WC run on Ge₃N₂O₃ (space group Cmc2₁) finished: formation energy per atom = -0.91 eV/atom
DFT-PBEsol run on GaAl5P3As3 (space group P3m1) finished: bulk modulus K = 79 GPa
HSE03 run on Cu2FeSnSe4 (space group I-42m) finished: magnetic moment = 0.00 μB/atom
r2SCAN+rVV10 run on CaSrSn₂O₆ (calcium strontium tin oxide) (space group Pmm2) (remark: doubtful: it includes the strain energy of another functional's geometry) finished: formation energy per atom = -2.46 eV/atom
DFT-r2SCAN run on W₃Nb intermetallic (space group Cmmm) finished: computed energy band gap = 0.00 eV
SevenNet-0 (machine-learned potential) run on Pd₄GeSi₃ (space group P2₁/m) finished: bulk modulus K = 129 GPa
HSE06@PBE run on Sn₂SSe₃ (space group C2) finished: computed energy band gap = 2.04 eV
DFT-PBE run on PZT 50/50 (space group Amm2) (remark: doubtful) finished: effective mass of electrons = 0.48 m₀